{"compound": "CuAl3", "space_group": "C2/m", "system": "under uniaxial strain of +1.2% in the [100] direction", "method": "GGA-PBEsol", "computed energy gap [eV]": 0.0}
{"compound": "TaNbN", "space_group": "Cm", "system": "under uniaxial strain of +1.6% in the [100] direction", "method": "r²SCAN", "maximum distance from Ta to its first-shell neighbors [Å]": 2.174, "average lateral strain [%]": -0.432}
{"compound": "AlB3N4", "space_group": "Imm2", "system": "at 8 GPa", "method": "HSE", "computed lowest direct bandgap [eV]": 4.488}
{"compound": "PtPdTe2Se2", "space_group": "Pm", "method": "GGA-PBEsol", "unit cell dimension a [Å]": 4.907, "lattice constant b [Å]": 3.908, "unit-cell parameter c [Å]": 6.770, "density [g/cm³]": 9.141, "mean nearest-neighbour (NN) spacing [Å]": 2.588, "lattice angle β of the conventional cell [°]": 90.05}